Computed values

Task: estimate the DFT-PBEsol result for Pt4La2B [P2_1/m, #11].
Answer: volumetric mass density 12.97 g/cm^3, ΔE vs. competing phases 56 meV/atom and N(E_F) 0.39 per eV per atom

Task: estimate the DFT-r2SCAN result for CuIrZr2 [Pmc2_1, #26].
Answer: volumetric mass density 10.03 g/cm^3, ΔE vs. competing phases 39 meV/atom, cohesive energy per atom 6.20 eV/atom and N(E_F) 0.67 per eV per atom

Q: What does r2SCAN+rVV10 give for In7VSe20 [P1] (no spin)?
A: The volumetric mass density is 5.12 g/cm^3 and the cohesive energy per atom is 3.18 eV/atom.

Q: What does r2SCAN+rVV10 give for NbSe2Cl2 [P-1, #2]?
A: The volumetric mass density is 4.49 g/cm^3, the ΔE vs. competing phases is -9 meV/atom and the cohesive energy per atom is 4.13 eV/atom.

Q: What does DFT-r2SCAN give for PbGaO4B [Pnma, #62]?
A: The volumetric mass density is 6.79 g/cm^3, the ΔE vs. competing phases is -26 meV/atom and the cohesive energy per atom is 5.41 eV/atom.

Q: What does DFT-r2SCAN give for Al4SiC4 [P63mc]?
A: The volumetric mass density is 3.03 g/cm^3, the ΔE vs. competing phases is 51 meV/atom and the cohesive energy per atom is 5.69 eV/atom.
As measured, Al4SiC4 (P63mc) has a density of 3.03 g/cm³ (hexagonal).

Task: estimate the DFT-PBEsol result for CuAl35As36 [P-3m1].
Answer: volumetric mass density 4.76 g/cm^3, ΔE vs. competing phases 177 meV/atom and N(E_F) 0.26 per eV per atom

Task: estimate the r2SCAN+rVV10 result for Ga2Cd4HgSe8 [P2, #3].
Answer: volumetric mass density 5.79 g/cm^3, ΔE vs. competing phases 28 meV/atom and cohesive energy per atom 2.89 eV/atom

Task: estimate the HSE06+D3 result for TmOBr [P4/nmm, #129].
Answer: volumetric mass density 7.85 g/cm^3 and ΔE vs. competing phases -90 meV/atom

Task: estimate the DFT-r2SCAN result for CaAs2O6 [P-31m, #162].
Answer: volumetric mass density 4.58 g/cm^3, ΔE vs. competing phases -79 meV/atom and cohesive energy per atom 4.67 eV/atom

Q: What does r2SCAN+rVV10 give for La3HfSb5 [P63/mcm]?
A: The volumetric mass density is 7.85 g/cm^3, the ΔE vs. competing phases is -37 meV/atom, the cohesive energy per atom is 4.92 eV/atom and the N(E_F) is 0.31 per eV per atom.

Q: What does r2SCAN+rVV10 give for cubic GeTe [Fm-3m]?
A: The volumetric mass density is 6.28 g/cm^3, the ΔE vs. competing phases is 49 meV/atom and the cohesive energy per atom is 3.29 eV/atom.
Experiment gives it a density of 5.97 g/cm³ (NaCl type, solid at the melting point). Experiment gives GeTe (R3m) a cohesive energy of 589 kJ/mol (heats of formation).

Q: What does r2SCAN+rVV10 give for RuMgB [P6_222, #180]?
A: The volumetric mass density is 5.64 g/cm^3, the ΔE vs. competing phases is 328 meV/atom, the cohesive energy per atom is 4.90 eV/atom and the N(E_F) is 0.49 per eV per atom.

Q: What does r2SCAN+U give for cubic SrVO3 [Pm-3m]?
A: The volumetric mass density is 5.45 g/cm^3 and the N(E_F) is 0.272 per eV per atom.

Task: estimate the DFT-r2SCAN result for AlV72Ge23N24 [Fmm2, #42].
Answer: volumetric mass density 6.69 g/cm^3, ΔE vs. competing phases 22 meV/atom, cohesive energy per atom 5.34 eV/atom and N(E_F) 0.61 per eV per atom

Task: estimate the r2SCAN+rVV10 result for Ti3Te4 [C2/m, #12].
Answer: volumetric mass density 6.30 g/cm^3, ΔE vs. competing phases -22 meV/atom, cohesive energy per atom 4.41 eV/atom and N(E_F) 0.55 per eV per atom

Q: What does r2SCAN+rVV10 give for Fe2ZrP12 [C2/c, #15]?
A: The volumetric mass density is 4.14 g/cm^3, the ΔE vs. competing phases is 12 meV/atom and the cohesive energy per atom is 4.36 eV/atom.

Q: What does DFT-r2SCAN give for CaSc2S4 [Pnma]?
A: The volumetric mass density is 2.95 g/cm^3, the ΔE vs. competing phases is -5 meV/atom and the cohesive energy per atom is 5.40 eV/atom.

Q: What does DFT-r2SCAN give for Ga2Sr3O6 [R-3, #148]?
A: The volumetric mass density is 4.64 g/cm^3, the ΔE vs. competing phases is 45 meV/atom and the cohesive energy per atom is 5.18 eV/atom.

Q: What does r2SCAN+rVV10 give for InPd2Sr2 [C2/c, #15]?
A: The volumetric mass density is 6.62 g/cm^3, the ΔE vs. competing phases is -37 meV/atom, the cohesive energy per atom is 3.78 eV/atom and the N(E_F) is 0.30 per eV per atom.

Task: estimate the DFT-r2SCAN result for Ga4RhNi3 [R3, #146].
Answer: volumetric mass density 9.07 g/cm^3, ΔE vs. competing phases 37 meV/atom, cohesive energy per atom 4.29 eV/atom and N(E_F) 0.57 per eV per atom

Q: What does r2SCAN+U give for Ni8Sn7V(BO3)16 [R-3]?
A: The volumetric mass density is 5.07 g/cm^3 and the ΔE vs. competing phases is 4 meV/atom.

Q: What does DFT-r2SCAN give for Cu2RhZr [Pmmn, #59]?
A: The volumetric mass density is 9.19 g/cm^3, the ΔE vs. competing phases is 9 meV/atom, the cohesive energy per atom is 5.16 eV/atom and the N(E_F) is 0.46 per eV per atom.

Task: estimate the DFT-r2SCAN result for VNi5Cu2 [I4/mmm].
Answer: volumetric mass density 9.00 g/cm^3, ΔE vs. competing phases 21 meV/atom, cohesive energy per atom 4.56 eV/atom and N(E_F) 0.52 per eV per atom